Formula  Symmetry  Method  Remark  Bulk/shear modulus ratio  Compressional wave velocity [km/s]  Shear-wave speed cs [km/s]  Average elastic wave velocity vm [km/s]  θD [K]  Minimum phonon thermal conductivity [W m⁻¹ K⁻¹]
Cs2F12RbV3  P-1, #2  r²SCAN+U  -  1.64  3.88  2.25  2.50  289  0.70
Pb2TmSbO6  C2/c  DFT (r2SCAN)  -  1.94  4.79  2.65  2.95  363  0.96
BaGeInPd2  P4/nmm, #129  DFT (r2SCAN)  metallic, and in good metals electrons carry most of the heat  4.00  3.59  1.56  1.76  185  0.47
HfCoNi2  P4/mmm  DFT (r2SCAN)  metallic, and in good metals electrons carry most of the heat  1.89  5.31  2.95  3.29  421  1.2
Al5AuCo4  P4/mmm, #123  DFT (r2SCAN)  metallic, and in good metals electrons carry most of the heat  1.83  6.20  3.48  3.88  500  1.4
Hf3Rh5  Pbam  DFT (r2SCAN)  metallic, and in good metals electrons carry most of the heat  2.90  4.76  2.31  2.60  306  0.82
B3Mo2NiW  Cmcm, #63  DFT (r2SCAN)  metallic, and in good metals electrons carry most of the heat  1.60  7.47  4.36  4.84  663  1.9
C2CsGdO6  P-1, #2  DFT (r2SCAN)  -  2.15  4.13  2.22  2.47  304  0.81
BeInLa3S7  P63, #173  DFT (r2SCAN)  -  1.79  4.57  2.59  2.88  300  0.66
COSc2  C2/c, #15  DFT (r2SCAN)  -  1.28  9.33  5.77  6.36  829  2.2
SrPt2In2  C2/m  DFT (r2SCAN)  metallic, and in good metals electrons carry most of the heat  2.87  3.33  1.63  1.83  189  0.44
AsS3Si  C2/m, #12  r²SCAN+rVV10  -  1.89  3.66  2.04  2.27  240  0.54
Cu2MgZr2  P4/mbm, #127  DFT (r2SCAN)  metallic, and in good metals electrons carry most of the heat  3.11  4.96  2.36  2.65  301  0.78
La2Pd3AuSn2  P3m1  DFT (r2SCAN)  metallic, and in good metals electrons carry most of the heat  2.89  3.61  1.75  1.97  208  0.50
La3AgO6  P2/m  DFT (r2SCAN)  -  2.78  5.16  2.54  2.85  341  0.92
Al4LaPd  Cmcm, #63  DFT (r2SCAN)  metallic, and in good metals electrons carry most of the heat  1.55  5.66  3.33  3.69  408  0.95
Cu4GaSi3Sr2  P-4m2, #115  DFT (r2SCAN)  metallic, and in good metals electrons carry most of the heat  1.69  5.25  3.02  3.36  385  0.93
Hg2InBi5  Cm  r²SCAN+rVV10  metallic, and in good metals electrons carry most of the heat  5.00  2.12  0.84  0.95  91  0.22
Cu8Al2Si  C2/m  DFT (r2SCAN)  metallic, and in good metals electrons carry most of the heat  3.02  5.46  2.62  2.94  383  1.1
Sr2Pd3Sn  R-3m  DFT (r2SCAN)  metallic, and in good metals electrons carry most of the heat  3.07  3.80  1.81  2.03  216  0.53
MnZn16Zr2  R3m, #160  DFT (r2SCAN)  metallic, and in good metals electrons carry most of the heat  1.63  5.11  2.97  3.29  400  1.0
BRh6Sn4  P63/mmc, #194  DFT (r2SCAN)  metallic, and in good metals electrons carry most of the heat  2.12  5.21  2.80  3.13  362  0.91
PtSi64  R-3m, #166  DFT (r2SCAN)  -  1.46  8.56  5.13  5.67  621  1.4
Al3Ca2Ru  P63/mmc, #194  DFT (r2SCAN)  metallic, and in good metals electrons carry most of the heat  1.53  6.17  3.65  4.04  445  1.0